Computed values

Rh(111) (clean surface), surface Rh atom (bonded to 9 Rh, and to 2 C of the adsorbate; 0.1 Å above the adsorbate-free surface's top heavy atom) beside intact adsorbed C2H2, θ = 1.01 nm⁻²
functional: r2SCAN on r2SCAN+rVV10 geometries
initial-state Bader charge of Rh (no core hole): 0.08 e
Bader charge on Rh in the core-hole state, including the charge of the hole: -0.04 e